OsSi (#221), suspended (100)-oriented film, 0.44 nm in thickness,, thickness 3 atomic layers, two Si-terminated surfaces, T = 300 K, I ∥ [010]
functional: PBEsol on rescaled r²SCAN geometries
remark: not checked against measurements
width-normalized ballistic conductance: 4.66 G₀/nm
ballistic conductance normalised to cross-sectional area: 0.820 ×10¹⁵ S/m²
ballistic conductance per unit area relative to bulk: 1.84
electrical conductivity normalized to the bulk value for the same constant relaxation time: 0.977